Task: estimate the PBEsol on HSE06 geometries result for a complex of H at an interstitial site and H at an interstitial site in 4H-SiC (4H polytype, charge -1, spin 1/2, about C1 symmetry, nucleus: Si with 4 C at 1.88 to 1.89 Å, 3.95 Å from the atom with the most spin) (remark: this charge is never the stable one; the isotropic part lacks core polarization).
Answer: ²⁹Si Fermi contact term -26.9 MHz and A_dip(²⁹Si) (A∥ = A_iso + 2A_dip) -3.41 MHz

Q: What does hybrid DFT (HSE06) give for a complex of F at an interstitial site and Zn on a lattice site in diamond cubic Si (Fd3̄m) (charge +1, spin 1, about Cs symmetry, nucleus: Si with 4 Si at 2.34 to 2.36 Å, 3.68 Å from the atom with the most spin) (remark: the ground state is unsure; not fully relaxed; sensitive to the k-mesh; the isotropic part lacks core polarization)?
A: The ²⁹Si Fermi contact term is -8.03 MHz and the A_dip(²⁹Si) (A∥ = A_iso + 2A_dip) is -3.03 MHz.

Q: What does DD-PBE0 on HSE06 geometries give for a complex of a vacant Si site and P replacing Si in zinc-blende Si₀.₅Ge₀.₅ (an ordered alloy, charge 0, spin 1/2, about C1 symmetry, nucleus: Si with 4 Ge at 2.40 to 2.41 Å, 2.41 Å from the atom with the most spin) (remark: the ground state is unsure; the isotropic part lacks core polarization)?
A: The ²⁹Si Fermi contact term is -15.3 MHz and the A_dip(²⁹Si) (A∥ = A_iso + 2A_dip) is -4.36 MHz.

Q: What does DD-PBE0 on HSE06 geometries give for Ti at an interstitial site in β-Si₃N₄ (charge +2, spin 1, about S6 symmetry, nucleus: Si with 4 N at 1.70 to 1.77 Å, 2.84 Å from the atom with the most spin, mean of 6 alike) (remark: the isotropic part lacks core polarization)?
A: The ²⁹Si Fermi contact term is -1.00 MHz and the A_dip(²⁹Si) (A∥ = A_iso + 2A_dip) is -0.61 MHz.

Task: estimate the DD-PBE0 on HSE06 geometries result for Mg on Si's site next to N on O's site in α-quartz SiO2 (P3221) (charge +1, spin 1, about C1 symmetry, nucleus: Si with 4 O at 1.59 to 1.83 Å, 2.92 Å from the atom with the most spin) (remark: the isotropic part lacks core polarization).
Answer: ²⁹Si Fermi contact term -12.1 MHz and A_dip(²⁹Si) (A∥ = A_iso + 2A_dip) -1.74 MHz

Task: estimate the hybrid DFT (HSE06) result for a silicon–oxygen divacancy in hafnon (HfSiO₄) (charge -1, spin 1/2, about C1 symmetry, nucleus: Si with 4 O at 1.62 to 1.63 Å, 5.46 Å from the atom with the most spin) (remark: this charge is never the stable one; the isotropic part lacks core polarization).
Answer: ²⁹Si Fermi contact term -0.67 MHz and A_dip(²⁹Si) (A∥ = A_iso + 2A_dip) -0.19 MHz